compound	space group	case	functional	remark	a_iso(¹¹⁹Sn) [MHz]	¹¹⁹Sn dipolar hyperfine coupling T (A∥ = a_iso + 2T) [MHz]
rutile SnO2	P42/mnm	Al on Sn's site next to F on O's site, charge +1, spin 1/2, about Cs symmetry, nucleus: Sn with 6 O at 2.02 to 2.24 Å, 2.24 Å from the atom with the most spin	r²SCAN on HSE06 geometries	the isotropic part lacks core polarization	93.0	4.53
diamond (carbon)	-	pair made of a Mg substitutional and a Sn substitutional, charge +1, spin 1/2, about Cs symmetry, nucleus: Sn with 6 C at 1.97 to 2.31 Å and 1 Mg at 2.26 Å, part of the defect, 1.99 Å from the atom with the most spin	PBEsol on HSE06 geometries	the isotropic part lacks core polarization	346	-46.0
monoclinic hafnium dioxide	P21/c	pair made of a C atom occupying an O lattice site and a Sn atom occupying a Hf lattice site, charge +1, spin 1/2, on the O site with 3 Hf at a mean 2.08 Å, about C1 symmetry, nucleus: Sn with 5 O at 2.06 to 2.19 Å and 1 C at 2.14 Å, part of the defect, 2.14 Å from the atom with the most spin	DD-PBE0 on HSE06 geometries	this charge is never the stable one; the isotropic part lacks core polarization	722	9.19
monoclinic ZrO2	P21/c	Sn on Zr's site, charge -1, spin 1/2, about C1 symmetry, nucleus: Sn with 6 O at 2.07 to 2.37 Å, part of the defect and with the most spin	HSE06	this charge is never the stable one; the isotropic part lacks core polarization	-24900	-65.7
wurtzite AlN	P63mc	Sn on Al's site, charge 0, spin 1/2, about Cs symmetry, nucleus: Sn with 4 N at 2.10 to 2.16 Å, part of the defect and with the most spin	r²SCAN on HSE06 geometries	this charge is never the stable one; the isotropic part lacks core polarization	-11366	-107